cubic InRh2Sc [Fm-3m], pair: In Sc / PET-MAD, in a cluster expansion on structures that the potential relaxed and DFT didn't / disordering temperature by a learned potential's cluster expansion 1602 K / temperature of full disorder by a learned potential's cluster expansion 1633 K / share of antisites at 1000 K by a learned potential's cluster expansion 1.6 % / ordering energy by a learned potential's cluster expansion 48 meV per atom
hexagonal HfSnTi [P63/mmc], pair: Hf Ti / PET-MAD, in a cluster expansion on structures that the potential relaxed and DFT didn't / disordering temperature by a learned potential's cluster expansion 1440 K / share of antisites at 1000 K by a learned potential's cluster expansion 12.1 % / ordering energy by a learned potential's cluster expansion 58 meV per atom
MgIr2Ga [Fm-3m], pair: Ga Mg / PET-MAD, in a cluster expansion on structures that the potential relaxed and DFT didn't / disordering temperature by a learned potential's cluster expansion 386 K / temperature of full disorder by a learned potential's cluster expansion 426 K / share of antisites at 1000 K by a learned potential's cluster expansion 49.8 % / ordering energy by a learned potential's cluster expansion 17 meV per atom
A15 Nb3Pt, pair: Nb Pt / PET-MAD, in a cluster expansion on structures that the potential relaxed and DFT didn't / disordering temperature by a learned potential's cluster expansion 3879 K / share of antisites at 1000 K by a learned potential's cluster expansion 0.4 % / ordering energy by a learned potential's cluster expansion 186 meV per atom
tetragonal AuLi2Pd [I4/mmm], pair: Au Pd / PET-MAD, in a cluster expansion on structures that the potential relaxed and DFT didn't / disordering temperature by a learned potential's cluster expansion 430 K / temperature of full disorder by a learned potential's cluster expansion 460 K / share of antisites at 1000 K by a learned potential's cluster expansion 50 % / ordering energy by a learned potential's cluster expansion 20 meV per atom
tetragonal Mg2Rh [I4/mmm] / PET-MAD, in a cluster expansion on structures that the potential relaxed and DFT didn't / disordering temperature by a learned potential's cluster expansion 2508 K / temperature of full disorder by a learned potential's cluster expansion 2740 K / share of antisites at 1000 K by a learned potential's cluster expansion 0.0 % / ordering energy by a learned potential's cluster expansion 224 meV per atom
TcOsAl2 [P4/mmm], pair: Os Tc / PET-MAD, in a cluster expansion on structures that the potential relaxed and DFT didn't (remark: for two elements that lie mostly apart) / disordering temperature by a learned potential's cluster expansion 3480 K
hexagonal Al3Au2Hf3Ir [P-62m], pair: Au Ir / PET-MAD, in a cluster expansion on structures that the potential relaxed and DFT didn't / disordering temperature by a learned potential's cluster expansion 2380 K / share of antisites at 1000 K by a learned potential's cluster expansion 2.2 % / ordering energy by a learned potential's cluster expansion 47 meV per atom
trigonal Cd2In2LaLu [P3m1], pair: Cd In / PET-MAD, in a cluster expansion on structures that the potential relaxed and DFT didn't / disordering temperature by a learned potential's cluster expansion 508 K / temperature of full disorder by a learned potential's cluster expansion 528 K / share of antisites at 1000 K by a learned potential's cluster expansion 50 % / ordering energy by a learned potential's cluster expansion 23 meV per atom
MgPtI6 [P312], pair: Mg Pt / PET-MAD, in a cluster expansion on structures that the potential relaxed and DFT didn't / disordering temperature by a learned potential's cluster expansion 1146 K / temperature of full disorder by a learned potential's cluster expansion 1273 K / share of antisites at 1000 K by a learned potential's cluster expansion 5.4 % / ordering energy by a learned potential's cluster expansion 36 meV per atom
tetragonal GeInLiPd4 [P4/mmm], pair: In Li / PET-MAD, in a cluster expansion on structures that the potential relaxed and DFT didn't / disordering temperature by a learned potential's cluster expansion 3746 K / share of antisites at 1000 K by a learned potential's cluster expansion 0.0 % / ordering energy by a learned potential's cluster expansion 65 meV per atom